- InGaN2 (indium gallium nitride) [P3m1], 2 GPa: GFN1-xTB (tight binding) (remark: without LO-TO splitting) highest zone-center phonon 481 cm⁻¹